Computed values

Zn₂Hg₂MgTe₅ [No. 44] by SevenNet-0 (machine-learned potential) → lowest q = 0 optical phonon frequency ν_opt (minus sign if imaginary) 17.93 cm⁻¹
Ti4MoC5 [R-3m] by HSE06 hybrid DFT → single-crystal elastic constant C33 575.0 GPa, single-crystal elastic constant C44 216.5 GPa, ν (Hill average) 0.206
beta1-trinickel silicide by PBEsol+DMFT → highest long-lived on-site d-electron moment in the paramagnetic (PM) phase 0.079 μ_B, largest instantaneous d-shell magnetic moment 1.002 μ_B, effective mass enhancement 1.492
GaPdRh [No. 107], neutral Pd antisite on the Ga site (Pd_{Ga}), calculated in a cell of 27 atoms by BEEF-vdW → DOS within ~0.4 eV of EF 0.769 states/eV per atom
RuCo2Rh6 [Immm] by TM → DOS within ~0.4 eV of EF 1.362 states/eV per atom, spin polarization around the Fermi energy 5.10 %, largest local spin magnetic moment μ_spin 1.300 μ_B
CsIF₆ (cesium hexafluoroiodate(V)) [No. 148], (112̄0) surface plane, 4.1 Å slab by DFT (PBEsol) → ionization potential (IP) 7.4 eV
In3Al2P4As [C2] by DFT (PBEsol) (remark: doubtful) → static dielectric constant 13
Zn₂Ag₂Ca₃P₄ [No. 164], neutral Ag antisite on the P site (Ag_{P}) (3-fold site), calculated in a cell of 33 atoms by DFT-LDA → DOS within ~0.4 eV of EF 0.236 states/eV per atom
rock-salt LaSe [Fm-3m] by DFT-LDA → DOS within ~0.4 eV of EF 0.604 states/eV per atom
NiRu₂GeSi₂(110) surface [No. 123], 8.4 Å slab by MACE-MPA-0 (machine-learned potential) → surface formation energy 1.0 J m⁻²
InIr₂W(110) surface [No. 123], 8.1 Å slab by HSE06 hybrid DFT (remark: doubtful) → DOS within ~0.2 eV of EF 0.526 states/eV per atom
BiMgBaH [No. 156] by PET-OMAD-S (machine-learned potential) → E_f -0.7 eV/atom
Al₂B₂P₃As(112̄0) surface [No. 156], 8.8 Å slab by PBEsol+D3 → electron affinity 4.1 eV
AuCuSn2 [P3m1], Cd substituting for Sn (site 1 of 8), 1 in 24 by DFT-LDA → DOS within ~0.4 eV of EF 0.348 states/eV per atom
Np₂Se₅ [No. 137] by optB86b-vdW+SOC → computed band-gap energy 0.0 eV
NiV, (110)-oriented film, slab thickness ca. 9 Å, Miller indices {100} in the underlying cubic lattice, Pt substitution at the outermost Ni positions by TM → workfunction 4.8 eV
CsO₃Cl(112̄0) surface [No. 160], 6.3 Å slab by HSE06@PBE → computed minimum direct band gap 6.787 eV
Mg₂SSe [No. 122], I dopant on a S site (I_{S}), x_I = 25% by r²SCAN+D3(BJ)-ATM → total magnetic moment per cell 1 μ_B, largest local spin magnetic moment μ_spin 0.054 μ_B
ScLa₃O₆ [No. 148], neutral O-site vacancy (V_{O}) (next to 1 Sc), 40-atom supercell, referenced to the pure elements by SOGGA (remark: doubtful: it includes the strain energy of another functional's geometry) → energy of formation 6.6 eV
Y2Pt2Sn [P4/mbm] by HSE06 hybrid DFT → DOS within ~0.2 eV of EF 0.401 states/eV per atom
Co₃LuB₂ [No. 191] by r2SCAN meta-GGA → DOS within ~0.4 eV of EF 0.562 states/eV per atom
SrPd5Bi2 [Immm] by DFT (PBEsol) → E_f -0.4 eV/atom
Sc₇Ge₂Te₂ [No. 44] by r2SCAN meta-GGA → a 4.002 Å, b 13.87 Å, lattice parameter c 8.871 Å
TlSe-type GaInTe₂, Pd dopant on an In site (Pd_{In}), x_Pd = 6.25% by r2SCAN meta-GGA → a 8.459 Å, lattice parameter c 6.783 Å, average bond length at the dopant site (10 nearest neighbors) 3.369 Å, lattice volume change on a per-atom basis -1.922 %
Au₁₀PdCu [No. 12] by vdW-DF-cx (remark: doubtful: it includes the strain energy of another functional's geometry) → enthalpy of mixing ΔH_mix from the Cmmm end members PdAu₅ and CuAu₅ 6.489 meV/atom
In₃AuPd₅ [No. 193], neutral Pd-site vacancy (V_{Pd}) (11-fold site), calculated in a cell of 36 atoms by r²SCAN+SOC → DOS within ~0.4 eV of EF 0.342 states/eV per atom
Sc₂BaO₄ [No. 141] by HSE06 hybrid DFT → computed widest gap in the density of states around EF 4.853 eV, computed electronic gap between occupied and empty levels 4.853 eV
CuGe₂As₃ [No. 8], Se dopant on an As site (Se_{As}) (next to 2 Cu and 2 Ge), 1-in-15 replacement by HSE06 hybrid DFT (remark: doubtful: it includes the strain energy of another functional's geometry) → substitutional energy 0.1 eV
BiTi₃ [No. 5] by HISS → DOS within ~0.4 eV of EF 0.518 states/eV per atom
Ta₃CN₂ [No. 187] by mTASK → DOS within ~0.4 eV of EF 0.332 states/eV per atom
BiAu₂Y₂(100) surface [No. 127], 11.8 Å slab by PET-OMat-S (machine-learned potential) → surface formation energy 0.9 J m⁻²
W₅MoSi₂ [No. 115] by r²SCAN-L → volume 15 A^3/atom